{"formula": "VW3Se8", "sg": "Pmm2", "xc": "DFT (LDA)", "remark": "doubtful: it includes the strain energy of another functional's geometry", "formation energy [eV per atom]": -0.62}
{"formula": "As2 B2 N1 Sb1", "sg": "Imm2, #44", "case": "under 2 GPa pressure", "xc": "r2SCAN+D3(BJ)", "density of states within about 0.2 eV of the Fermi level [states/eV per atom]": 0.218}
{"formula": "As2 Sb1 Sc4 Se1", "sg": "P2/m, #10", "case": "(001)-plane biaxial strain: +2.4%", "xc": "PET-OMat-S (machine-learned potential)", "volume [Å³ per atom]": 22.5}
{"formula": "Al4 As5 Ga2 P1", "sg": "P3m1, #156", "xc": "GW (G0W0@HSE06)", "calculated band gap [eV]": 2.23}
{"formula": "Ni2 Se3", "sg": "P2₁/m, #11", "case": "keeping the Ti₂Se₃ lattice", "xc": "DFT (LDA)", "calculated band gap [eV]": 0.00}
{"formula": "AuCu I", "case": "uniaxial strain ∥ [110]: -0.8%", "xc": "DFT (r2SCAN)", "mean transverse strain [%]": 0.350}
{"formula": "Cs1 Ir1 O4 Rb2", "sg": "I-4m2, #119", "xc": "hybrid DFT (HSE06)", "formation energy [eV per atom]": -1.16}
{"formula": "Cd7 Pb1 S7 Se1", "sg": "R3m, #160", "xc": "DFT (r2SCAN)", "density [g/cm³]": 5.015, "mean distance to the nearest neighbour [Å]": 2.576, "lattice constant a [Å]": 4.185, "lattice constant c [Å]": 84.96, "mean distance from the Pb site to its 4 nearest neighbours [Å]": 2.906}
{"formula": "As1 Bi1 O2 Sr2 Te3", "sg": "Cm, #8", "xc": "SevenNet-l3i5 (machine-learned potential)", "lowest optical phonon at the zone centre (negative if imaginary) [cm⁻¹]": 40.51}
{"formula": "H6 Rh1 Sc1", "sg": "R-3m, #166", "xc": "DFT (r2SCAN)", "shear modulus (Hill average) [GPa]": 39.94, "Young's modulus (Hill average) [GPa]": 104.6, "elastic constant C11 [GPa]": 171.4, "elastic constant C12 [GPa]": 51.43, "elastic constant C13 [GPa]": 54.94}
{"formula": "vanadium disilicide (VSi₂)", "sg": "Fm-3m, #225", "xc": "DFT (r2SCAN)", "density of states within about 0.2 eV of the Fermi level [states/eV per atom]": 0.774, "mean Fermi velocity [10⁵ m/s]": 4.880, "spin polarisation near the Fermi level [%]": 48.51, "largest spin moment on one atom [μB]": 2.035, "energy relative to the P6422 structure [meV/atom]": 680.9}
{"formula": "Be1 Cd3 S2 Te2", "sg": "Pm, #6", "case": "(001)-plane biaxial strain: -1.5%", "xc": "DFT (PBEsol)", "volume [Å³ per atom]": 25.7}
{"formula": "Cu4 Pd3 Pt1", "sg": "P4/mmm, #123", "case": "P4/mmm-type order, 50% pairs of dissimilar atoms", "xc": "hybrid DFT (HSE06)", "calculated band gap [eV]": 0.00}
{"formula": "Pt1 W3", "sg": "Pm-3n, #223", "xc": "DFT (PBEsol)", "bulk modulus [GPa]": 320}
{"formula": "MoS2", "sg": "R-3m", "xc": "HSE06+D3(BJ)", "calculated band gap [eV]": 0.00}
{"formula": "Cd1 Mg2 Te4 Zn1", "sg": "I-42m, #121", "case": "+2% (001) biaxial strain, out-of-plane dimension fixed", "xc": "DFT (r2SCAN)", "mean electron effective mass [electron masses]": 0.15}